First-principles data

With HSE, we obtain for the point defect Ba_Hf in monoclinic hafnium oxide (P2₁/c, No. 14) (charge -1, spin 1/2, about C1 symmetry, nucleus: Ba with 8 O at 2.38 to 3.27 Å, part of the defect, 4.43 Å from the atom with the most spin) (remark: this charge is never the stable one; the isotropic part lacks core polarization) an isotropic ¹³⁷Ba hyperfine coupling a of 87.9 MHz and an anisotropic ¹³⁷Ba hyperfine parameter b (A∥ = a + 2b) of 28.0 MHz.
With transition-state theory on r2SCAN+rVV10, we obtain for the reaction O-SnMe3* + H2O → O-SnMe2(OH)* + CH4 (co-reactant's ligand exchange; following O-H* + SnMe4 → O-SnMe3* + CH4; the grafted Sn is bonded to one O of the surface) on β-phase Ga₂O₃(010) surface after hydroxylation, with areal densities of 5.8 nm⁻² for terminal OH and 5.8 nm⁻² for bridging OH (1.37 nm² cell) (remark: this method missed its lab check on barriers) a log₁₀ of the first-order rate constant for reaction from the adsorbed state, in s⁻¹, at 400 °C of 2.9.
Calculations on an ordered monolayer of the phosphonic acid C11H25O4P (R-PO(OH)2 → RPO3H* + ½ H2, R = 11-hydroxyundecyl) on bare Ta(110) substrate (4.35 molecules per nm², 1 per cell) with rev-vdW-DF2 yield a number of gauche defects in the tails of 0 per cell, an average number of bonds anchoring the adsorbate to the surface of 2 per molecule and a mean bond length between adsorbate O and surface Ta of 2.13 Å.
Calculations on an In atom (bonded to 5 O; to 6 O without the defect; 2.62 Å from the defect) at an O vacancy holding one H (charge +1; as H on metal; the missing O was bonded to 4 In; nearest metals In at 2.0 Å, In at 2.4 Å, In at 2.5 Å, In at 2.6 Å and In at 3.4 Å) in amorphous form of In₂O₃ with HSE06 on r2SCAN geometries (remark: such values missed their lab check, which had only other elements; a learned potential made the glass) yield a ¹¹⁵In quadrupolar coupling constant C_Q of 174 MHz.